* Ba8Al3 (P-1): DFT (r2SCAN) total magnetic moment per atom 0.09 μB per atom
* Ag₅Cu₂F₁₂ (C2/m): DFT (r2SCAN) total magnetic moment per atom 0.20 μB per atom
* CsFeUN₃ (P2₁/m): DFT (r2SCAN) total magnetic moment per atom 0.00 μB per atom
* NbCrNi₆ (Pmm2): DFT (r2SCAN) total magnetic moment per atom 0.00 μB per atom
* Ni9Zn2Sn (P4/mmm): DFT (r2SCAN) total magnetic moment per atom 0.28 μB per atom
* Ni₂ScSnO₆ (R3): r2SCAN+U total magnetic moment per atom 0.30 μB per atom
* Na₂LaCeSe₄ (P2/m): r2SCAN+rVV10 total magnetic moment per atom 0.00 μB per atom
* Ba₃Al₂MoO₈ (P3̄m1): r2SCAN+U total magnetic moment per atom 0.00 μB per atom
* Li₄Mn₅O₁₀ (P1̄): r2SCAN+U total magnetic moment per atom 0.00 μB per atom
* Mn₃NiAl₄ (P4/mmm): DFT (r2SCAN) total magnetic moment per atom 0.37 μB per atom
* KMnPuBr₆ (P3̄1c): r2SCAN+U+rVV10 total magnetic moment per atom 0.00 μB per atom
* Ca₄Ir₆O₁₉ (I23): DFT (r2SCAN) total magnetic moment per atom 0.00 μB per atom
* KBa₂F₆ (Immm): DFT (r2SCAN) total magnetic moment per atom 0.11 μB per atom
* K2MoBrCl6 (P1): r2SCAN+U+rVV10 total magnetic moment per atom 0.10 μB per atom
* Sc3CoGe3 (C2/m): DFT (r2SCAN) total magnetic moment per atom 0.00 μB per atom
* Cu₂NiSiO₅ (C2/m): r2SCAN+U total magnetic moment per atom 0.00 μB per atom